Calculated properties

r²SCAN+rVV10 gives the (1-10) surface of triclinic (C<sub>3</sub>AsN<sub>3</sub>F<sub>8</sub>)<sub>3</sub>(C<sub>3</sub>AsN<sub>3</sub>IF<sub>7</sub>) in #1 a γ<sub>surf</sub> of 0.1 J/m².
r²SCAN, for its lowest face gives orthorhombic WMo<sub>2</sub>Ni<sub>3</sub>Pd<sub>3</sub> in #59 an E<sub>surf</sub> of 2.11 J/m² and a Φ of 4.99 eV.
r²SCAN+rVV10 predicts that tetragonal KLaCo<sub>3</sub>Ge<sub>3</sub> in #129 has a maximum local moment m<sub>max</sub> of 1.29 Bohr magnetons, a μ<sub>0M</sub> of 0.00 T, a magnitude of the spin polarization at the Fermi level of 0.00 % and a ferromagnetic stabilization energy relative to the lowest competing magnetic order of -34 meV per magnetic atom.
In the lab, Cu2SiS3 (hexagonal (wurtzite), P63mc) shows a density of 3.81 g/cm³ (experimental, not X-ray). r2SCAN meta-GGA predicts that orthorhombic Cu<sub>2</sub>SiS<sub>3</sub> in #44 has a mass density of 3.99 g cm⁻³, a formation energy ΔE<sub>cp</sub> relative to the most competing phases of 17 meV per atom and a cohesive energy of the solid of 4.09 eV atom⁻¹.
rev-vdW-DF2 gives monoclinic Bi<sub>6</sub>Zr<sub>5</sub>Se<sub>16</sub> in #12 a net spin moment of 0.0 μ_B/atom.
r2SCAN meta-GGA gives β-Zn(OH)Cl a mass density of 3.59 g cm⁻³, a formation energy ΔE<sub>cp</sub> relative to the most competing phases of -17 meV per atom and a cohesive energy of the solid of 3.32 eV atom⁻¹.
r2SCAN meta-GGA gives V<sub>Zn</sub><sup>0</sup> in tetragonal BeZnGe<sub>2</sub>As<sub>4</sub> in #82 a change in net magnetic moment per vacancy of 0.00 Bohr magnetons.
r2SCAN meta-GGA gives KPb2BiSe4 in R-3m a net spin moment of 0.0 μ_B/atom.